rev-vdW-DF2 run on PH3(ads) → PH2(ads) + H(ads) on RhAl(110) with mixed Al/Rh termination (remark: not checked against measurements) finished: reaction energy (each species adsorbed separately) = -0.61 eV
rev-vdW-DF2//r2SCAN+rVV10 run on bare Pt(111), reaction Mo(C6H6)2 → C12H11Mo* + H* (by C-H scission), 1.07 nm² cell (remark: not checked against measurements; its electronic state is in doubt) finished: reaction energy (from the separated reactants to the adsorbed products, with the surface annealed) = -2.56 eV
rev-vdW-DF2//r2SCAN+rVV10 run on pristine NiAl(110), reaction [C6H6N]* + MoCl5 → Cl* + [C6H6N]MoCl4 at a full inhibitor layer of aniline (bound by aniline → C6H6N* + ½ H2; 4.3 per nm²), 0.92 nm² cell (remark: not checked against measurements; other bonds change too) finished: reaction energy (from the separated reactants to the adsorbed products) = -1.34 eV, reaction energy (from the separated reactants to the separated products) = -0.38 eV
r2SCAN+rVV10//rev-vdW-DF2 run on dissociation of adsorbed Nb(CH3)3Cl2 into adsorbed Nb(CH3)2Cl2 and CH3 on the Si-terminated NbSi2(10-12) surface (remark: this method puts whole depositions too far uphill; the surface itself rearranges) finished: reaction energy (each species adsorbed separately) = -1.71 eV
optB88-vdW//r2SCAN+rVV10 run on clean Ru(0001) surface, reaction Hf(NO3)4 → HfN4O12* (with its ring open) at a full inhibitor layer of aniline (bound by aniline → C6H6N* + ½ H2; 1.9 per nm²), 1.57 nm² cell (remark: not checked against measurements) finished: reaction energy (from the separated reactants to the adsorbed products) = -4.68 eV
rev-vdW-DF2 run on elementary step AlHI* + * → AlH* + I* on Mo(110) (remark: this method puts whole depositions too far uphill; an adsorbate has partly split) finished: reaction energy (each species adsorbed separately) = -0.34 eV
rev-vdW-DF2 run on acac loss from adsorbed AlH(acac), giving AlH* + acac*, on Ni(111), acac: acetylacetonate (remark: this method puts whole depositions too far uphill) finished: reaction energy (each species adsorbed separately) = 1.40 eV
optB88-vdW//rev-vdW-DF2 run on reaction TaCp(CO)* → Ta(Cp)* + CO* on N-terminated ε-TaN(10-11) (remark: this method puts whole depositions too far uphill) finished: reaction energy (each species adsorbed separately) = 1.09 eV
rev-vdW-DF2 run on the reaction Ti(NH3)Br2* → TiBr2* + NH3* on N/Ti-terminated TiN(100) (remark: this method puts whole depositions too far uphill) finished: reaction energy (each species adsorbed separately) = 0.04 eV
rev-vdW-DF2 run on reaction TiCpCl3* → TiCl3* + (Cp)* on Si-terminated C54-TiSi2(111) (remark: this method puts whole depositions too far uphill; the surface itself rearranges) finished: reaction energy (each species adsorbed separately) = 0.12 eV
optB88-vdW//r2SCAN+rVV10 run on amorphous HfO2 with 6.7 OH per nm², reaction O-H* + Hf(NMe2)4 → O-Hf(NMe2)3* + HNMe2 (Hf(NMe2)4 = tetrakis(dimethylamido)hafnium) at a full inhibitor layer of (dimethylamino)trimethylsilane (bound by SiMe3(NMe2) + H* → SiC3H9* + C2H7N; 2.5 per nm²), 1.19 nm² cell (remark: not checked against measurements; a surface atom is drawn up, over an unknown barrier; one patch of a glass that a learned potential made) finished: reaction energy (from the separated reactants to the adsorbed products) = -0.81 eV, reaction energy (from the separated reactants to the separated products) = -0.39 eV
optB88-vdW//rev-vdW-DF2 run on H* + TaI5* → HI* + TaI4* on Si-terminated TaSi2(10-12) (remark: this method puts whole depositions too far uphill) finished: reaction energy (each species adsorbed separately) = 0.33 eV
r2SCAN+rVV10//rev-vdW-DF2 run on reaction CoCl2* + H* → CoCl* + HCl* on the Al/Co-terminated CoAl(110) surface (remark: this method puts whole depositions too far uphill; the energy of spin polarization is rev-vdW-DF2's; the program warned about an electronic state; the slab's lower magnetic state isn't used) finished: reaction energy (each species adsorbed separately) = 1.89 eV
ωB97M-V//r2SCAN+rVV10 with a CCSD(T) cluster correction run on H-covered Si(001)-2×1, strained by +1.5% in its plane, reaction H(g) + H* → H2(g) (abstraction by a radical) at a surface Si atom, 2.44 nm² cell (remark: not checked against measurements) finished: reaction energy (from the separated reactants to the separated products) = -1.06 eV, reaction energy (from the separated reactants to the adsorbed products, before desorption) = -1.09 eV, desorption energy of the gaseous product = 0.04 eV
optB88-vdW//rev-vdW-DF2 run on surface reaction Si2H6_ads → SiH3SiH2_ads + H_ads on Rh(111) with 6.0 × 10¹⁴ cm⁻² of preadsorbed Cl, 1.01 nm² cell (remark: not checked against measurements; it may split as it lands; a bond is so stretched that an adsorbate may be little more than its pieces; an adsorbed state may be short-lived) finished: reaction energy (each species adsorbed separately) = -2.55 eV
r2SCAN+rVV10//rev-vdW-DF2 run on reaction Ir(CH2CHCHCH2)(Cp)* + O* → Ir(CH2CHCHCH2)* + cyclo[CH(O)CHCHCHCH]* on Ir(111) (remark: this method puts whole depositions too far uphill) finished: reaction energy (each species adsorbed separately) = -2.72 eV
rev-vdW-DF2//r2SCAN+rVV10 run on amorphous SiO2 with 4.1 OH per nm², carrying the product of O-H* + Mo(PhEt)2 → O-Mo(PhEt)(PhEt·H)*, reaction Mo(PhEt)(PhEt·H)* + H2 → Mo(PhEt·H)(H2)* + PhEt (with the co-reactant's H-H bond parted), 1.45 nm² cell (remark: not checked against measurements; a structure isn't fully relaxed; one patch of a glass that a learned potential made; the precursor's own reaction is doubtful; the slab has a lower form) finished: reaction energy (from the separated reactants to the separated products) = 2.28 eV
r2SCAN+rVV10//rev-vdW-DF2 run on AlH(CH3)2F(ads) → Al(CH3)2F(ads) + H(ads) on IrAl(110) with mixed Al/Ir termination (remark: this method puts whole depositions too far uphill; a bond is so stretched that an adsorbate may be little more than its pieces) finished: reaction energy (each species adsorbed separately) = -0.02 eV
ωB97M-V//r2SCAN+rVV10 run on amorphous Si3N4 with 4.3×10¹⁴ cm⁻² NH2 and 4.3×10¹⁴ cm⁻² NH, reaction [C2H3O2]* + Hf(NO3)4 → NO3* + [C2H3O2]Hf(NO3)3 at a full inhibitor layer of acetic acid (bound by AcOH + NH2* → C2H3O2* + NH3; 4.3 per nm²), 1.16 nm² cell (remark: not checked against measurements; its edge-sharing tetrahedra may be unusually reactive; one patch of a glass that a learned potential made; the slab has a lower form) finished: reaction energy (from the separated reactants to the separated products) = 1.00 eV
r2SCAN+rVV10//rev-vdW-DF2 run on the reaction Al(CH3CH(CH2)CH3)3Br* → Al(CH3CH(CH2)CH3)3* + Br* on Al/Sc-terminated Al3Sc(111) (remark: this method puts whole depositions too far uphill) finished: reaction energy (each species adsorbed separately) = -0.38 eV
rev-vdW-DF2//r2SCAN+rVV10 run on amorphous TiO2 with 4.1 OH per nm², reaction O-H* + Mo(NtBu)2(NMe2)2 → O-Mo(NtBu)2(NMe2)* + HNMe2 (Mo(NtBu)2(NMe2)2 = bis(tert-butylimido)bis(dimethylamido)molybdenum), 1.46 nm² cell (remark: not checked against measurements; one patch of a glass that a learned potential made) finished: reaction energy (from the separated reactants to the adsorbed products) = -2.13 eV, reaction energy (from the separated reactants to the separated products) = -0.66 eV, desorption energy of the gaseous product = 1.47 eV
r2SCAN+rVV10 run on bare W(110), reaction HfCl4 → HfCl3* + Cl* at a full inhibitor layer of ethanethiol (bound by EtSH → C2H5S* + ½ H2; 6.1 per nm²), 1.48 nm² cell (remark: not checked against measurements; a product has no bond to the surface, and might desorb; other bonds change too; the inhibitors move aside, over an unknown barrier) finished: reaction energy (from the separated reactants to the adsorbed products) = -1.17 eV
RPBE//rev-vdW-DF2 run on the reaction MoO2(NH3)Br* → MoO2Br* + NH3* on Mo/N-terminated β-Mo2N(001) (remark: this method puts whole depositions too far uphill; the program warned about an electronic state) finished: reaction energy (each species adsorbed separately) = -0.04 eV
rev-vdW-DF2//r2SCAN+rVV10 run on clean Co(0001) surface, reaction Ru(tmm)(CO)3 → C7H5O3Ru* + H* (by C-H scission; Ru(tmm)(CO)3 = tricarbonyl(trimethylenemethane)ruthenium) at a full inhibitor layer of ethanol (bound by EtOH → C2H5O* + ½ H2; 5.4 per nm²), 1.47 nm² cell (remark: not checked against measurements; the inhibitors move aside, over an unknown barrier) finished: reaction energy (from the separated reactants to the adsorbed products) = 1.01 eV
RPBE//rev-vdW-DF2 run on H* + CoH(PF3)4* → H2* + Co(PF3)4* on Si-terminated CoSi2(111) (remark: this method puts whole depositions too far uphill; the surface itself rearranges) finished: reaction energy (each species adsorbed separately) = 1.19 eV
PBE0-D3(BJ) on r2SCAN+rVV10 geometries run on P2O5-SiO2 glass with an atomic ratio Si:P of 8:1 (model composition Si32P4O74), reaction Si-O + H2O → Si-OH + H-O of one molecule with one Si-O bond, at one 1.62 Å bond picked as typical, with the attacked Si bonded to 4 O, and the leaving O to 2 Si at an angle of 148° to the bond (remark: the same calculation in r2SCAN+rVV10 missed its lab check on reaction energies; the glass is a bond-switching model) finished: reaction energy (from the free gas and the empty glass, negative if favourable) = 0.54 eV
optB88-vdW//rev-vdW-DF2 run on SiBrI2* → SiI2* + Br* on the Si-terminated tetragonal MoSi2(112) surface (remark: not checked against measurements; a pose with a barely broken bond is lower) finished: reaction energy (each species adsorbed separately) = -0.39 eV
r2SCAN+rVV10 run on fluorinated m-ZrO2(-111) with 18.0 F/nm², ligand transfer F* + SiHCl(CH3)2 → Cl* + SiHF(CH3)2, which hands Cl to a top Zr atom (originally bonded to 5 F and 3 O), 1.33 nm² cell (remark: not checked against measurements; the ligand ends on another atom; the starting site has a lower form; the surface is metastable, as it has a lower form) finished: reaction energy (from the separated reactants to the separated products) = 0.03 eV
r2SCAN+rVV10//rev-vdW-DF2 run on CH2CHCCH(ads) → CH2CHCC(ads) + H(ads) on Al-terminated Al3Ta(110) (remark: not checked against measurements) finished: reaction energy (each species adsorbed separately) = 0.30 eV
RPBE//rev-vdW-DF2 run on breakup of surface-bound CCCCC into adsorbed CCCC and a C adatom on the ruthenium/silicon-terminated (110) face of RuSi with the CsCl crystal structure (remark: not checked against measurements; the surface itself rearranges) finished: reaction energy (each species adsorbed separately) = 0.70 eV
r2SCAN+rVV10 run on hydroxylated bixbyite Y2O3(111), with 3.1 bridging OH per nm², reaction OH* + EtSH → SEt* + H2O (surface group's replacement), 1.94 nm² cell (remark: not checked against measurements; the product isn't quite the equation's) finished: reaction energy (from the separated reactants to the separated products) = -0.25 eV, reaction energy (from the separated reactants to the adsorbed products, before desorption) = -0.86 eV, desorption energy of the gaseous product = 0.61 eV
rev-vdW-DF2 run on reaction (Cp)* → cyclo[CCHCHCHCH]* + H* on Si-terminated ZrSi2(021) (axes c < a < b) (remark: not checked against measurements) finished: reaction energy (each species adsorbed separately) = -0.56 eV